Calculated properties

Q: What does DFT (r2SCAN) give for the S-decorated Σ13(510)/[001] STGB in bcc-Mo (with 1.32 solute atoms per square nanometre) (remark: this method missed its lab check)?
A: The E_seg at the most stable site (reference: most stable site in bulk Mo, negative = bound) is -2.97 eV.

Q: What does r²SCAN+rVV10 give for an isolated slab with 5 metal-atom layers built from bulk P21/c HfO2 in the (-111) orientation (uncapped, biaxial strain: -1.5%) (remark: not checked against measurements)?
A: The surface formation energy (mean of both faces, relative to the equally strained crystal) is 1.45 J m-2, the E − E_bulk(monoclinic P21/c, unstrained) is 406.5 meV per cation, the E_rel of the parent bulk at equal strain (ref. unstrained bulk m-phase, P21/c) is 22.9 meV per cation and the absolute difference in E_vac between the top and bottom surfaces is 0.00 eV.

Q: What does hybrid DFT (HSE06) give for a substitutional Pd atom in Si (charge -1, spin 1/2, about C1 symmetry, nucleus: Si with 3 Si at 2.34 to 2.37 Å and 1 Pd at 2.35 Å, 2.35 Å from the atom with the most spin) (remark: not the lowest state that a search found; the ground state is unsure; rough, as it's sensitive to the k-mesh; the isotropic part lacks core polarization)?
A: The smallest-magnitude principal value of the ²⁹Si hyperfine tensor is -127 MHz, the median-magnitude eigenvalue of A(²⁹Si) is -129 MHz and the largest-magnitude principal component of A(²⁹Si) is -188 MHz.

Task: estimate the PBE0-D3(BJ)/SMD//B3LYP-D4 with no outer waters result for the aqueous conversion of [Cu(H3SiO4)2(H2O)4] (octahedral, doublet, ligand bound by 2 O, protonated at O ×6) to [Cu(H3SiO4)2(H2O)2] (square planar, doublet, ligand bound by 2 O, protonated at O ×6) (balanced by liquid water; ligand, in any protonation state: silicate) (remark: not checked against measurements).
Answer: ΔG⦵ at 25 °C -19.0 kJ mol⁻¹

Q: What does transition-state theory on rev-vdW-DF2//r²SCAN+rVV10 give for the reaction C5H15N2OSi* + H* → C5H16N2OSi at a full inhibitor layer of tris(dimethylamino)(methyl)silane (bound by SiMe(NMe2)3 + H* → SiC5H15N2* + C2H7N; 1.4 per nm²) on non-crystalline SiO2 with 4.1 surface OH groups per square nanometer (cell footprint 1.45 nm²) (remark: r2SCAN+rVV10 missed its lab check on layers' densities and losses; no saddle was found; one patch of a glass that a learned potential made; the slab has a lower form; with estimated vibrations)?
A: The log10 of the site-normalized net reaction rate in s⁻¹ at 150 °C, with competing channels neglected is -36.4, the log10 of the site-normalized net reaction rate in s⁻¹ at 250 °C, with competing channels neglected is -25.6, the log10 of the site-normalized net reaction rate in s⁻¹ at 350 °C, with competing channels neglected is -18.3 and the log10 of the site-normalized net reaction rate in s⁻¹ at 450 °C, with competing channels neglected is -13.1.

Task: estimate the optB88-vdW//r²SCAN+rVV10 result for the reaction SiMe3(OMe) → SiMe3* + OMe* (SiMe3(OMe) = methoxytrimethylsilane) on amorphous Al2O3 with 7.2 OH per nm² (1.11 nm² cell) (remark: not checked against measurements; one patch of a glass that a learned potential made; the product is barely a minimum; the slab has a lower form).
Answer: ΔE_rxn (separated reactants → adsorbed products) -0.14 eV

Task: estimate the HSE06 on r²SCAN geometries result for an O atom (bonded to 3 In; 1.73 Å from the defect) at interstitial H (charge -1; as a hydroxyl; nearest metals In at 2.4 Å, In at 2.5 Å, In at 2.9 Å, Ga at 2.9 Å and Ga at 3.3 Å) in amorphous In-Ga-Zn-O (In:Ga:Zn = 3:1:1) (remark: such values missed their lab check; a learned potential made the glass; metals trap two of the electrons, and in HSE06 such forms are almost never as stable as charge +1; the sign means little, as η is near 1).
Answer: NQCC C_Q for ¹⁷O -1.54 MHz

Q: What does optB88-vdW//rev-vdW-DF2 give for the reaction MoF6(g) + 7/6 Si3H8(g) → MoSi2(s) + 3/2 SiF4(g) + 14/3 H2(g), per MoF6 consumed (remark: this method missed its lab check, putting depositions too far uphill)?
A: The reaction energy (electronic) is -7.77 eV, the reaction free energy ΔG(T = 200 °C, pi = 1 bar for each gas) is -9.70 eV, the reaction free energy ΔG(T = 300 °C, pi = 1 bar for each gas) is -10.07 eV and the reaction free energy ΔG(T = 400 °C, pi = 1 bar for each gas) is -10.44 eV.

Q: What does DFT (r2SCAN) give for Sn-substituted Pca2₁ Hf0.5Zr0.5O2, 6.25% of cation sites (Hf15Zr15Sn2O64 SQS (one configuration), (001) film, in-plane strain +2% biaxial, single domain, long axis labelled 1, polarization axis labelled 3 with its sense taken from the fluorite parent) (remark: not checked against measurements)?
A: The elastic constant C11 is 159 GPa, the elastic constant C22 is 358 GPa, the elastic constant C33 is 347 GPa, the elastic constant C23 is 103 GPa, the elastic constant C13 is 31 GPa and the elastic constant C12 is 41 GPa.

Task: estimate the r²SCAN+rVV10//rev-vdW-DF2 result for *SiIN(C(CH3)(NCH3))(CH3) → *Me-amd + *SiI on RuSi(110) (CsCl type, Ru/Si-term.) (Me-amd: N,N'-dimethylacetamidinate) (remark: not checked against measurements).
Answer: surface reaction energy ΔE, each adsorbate in its own cell 0.24 eV

Q: What does HSE06 on r²SCAN geometries give for an O atom (bonded to 1 In, 1 Ga and 1 Zn at 1.83 to 2.10 Å) in amorphous InGaZnO4 generated with a cooling rate of 270 K/ps (quenched, defect-free, sample ID 1) (remark: such values missed their lab check; a learned potential made the glass; the sign means little, as η is near 1)?
A: The NQCC C_Q for ¹⁷O is -2.53 MHz.

Task: estimate the transition-state theory on HSE06-D3(BJ)//r²SCAN+rVV10 result for the reaction Ru(tmm)(CO)3 → Ru(tmm)(CO)2* + CO (Ru(tmm)(CO)3 = tricarbonyl(trimethylenemethane)ruthenium) at a full inhibitor layer of 1,2,4-triazole (bound by triazole + NH2* → C2H2N3* + NH3; 3.4 per nm²) on amorphous Si3N4 surface with 4.3 NH2 nm⁻² and 4.3 NH nm⁻² (1.16 nm² periodic slab, gas held at 10 Pa) (remark: not checked against measurements; a higher saddle may lie on the way; its edge-sharing tetrahedra may be unusually reactive; one patch of a glass that a learned potential made; the slab has a lower form; with estimated vibrations).
Answer: common logarithm of the forward reaction rate coefficient (per second, from the adsorbed state) at 250 °C -5.8

Q: What does rev-vdW-DF2 give for Ru(10-11) with adsorbed cyclo-C(CH2CH3)CH2CHCHCHCH (remark: this method missed its lab check)?
A: The E_form using CH4 gas and H2 gas as references is 4.80 eV.

Task: estimate the harmonic transition-state theory on r²SCAN+rVV10//rev-vdW-DF2 result for Al(CH3CH(CH2)CH3)(acac)* → Al(acac)* + CH3CH(CH2)CH3* on the Al/Co-terminated CoAl(110) surface (acac: acetylacetonate) (remark: the same calculation in rev-vdW-DF2 missed its lab check on barriers; an earlier saddle may be higher; the slab's lower magnetic state isn't used).
Answer: common logarithm of the rate constant of the back reaction in s⁻¹ per site, at 300 °C and unit coverages 8.1

Task: estimate the binary-encounter-Bethe (BEB) theory on Hartree-Fock orbitals with an ωB97M-V threshold result for gaseous RuMeF (name: fluoro(methyl)ruthenium) (remark: not checked against measurements; Hartree-Fock's electronic state may differ from DFT's).
Answer: electron collisional ionisation rate coefficient in a Maxwellian plasma with kT_e = 2 eV 1.7e-16 m³/s, electron collisional ionisation rate coefficient in a Maxwellian plasma with kT_e = 3 eV 1.4e-15 m³/s, electron collisional ionisation rate coefficient in a Maxwellian plasma with kT_e = 5 eV 9.6e-15 m³/s and electron collisional ionisation rate coefficient in a Maxwellian plasma with kT_e = 10 eV 5.3e-14 m³/s

Q: What does r²SCAN on r²SCAN+rVV10 geometries give for the reaction Si-Si + HF → Si-F + H-Si of one molecule with one Si-Si bond in Si52N56H16 model of Si-rich a-SiN:H with 13% hydrogen content (at one 2.56 Å bond picked for a low transition state, with the attacked Si bonded to 1 H, 2 N and 1 Si, and the leaving Si to 1 N and 3 Si at angles of 89°, 118° and 126° to the bond) (remark: the same calculation in r2SCAN+rVV10 missed its lab check on reaction energies; the glass is a bond-switching model)?
A: The reaction energy relative to the gas-phase molecule and the pristine glass (negative = exothermic) is -0.97 eV.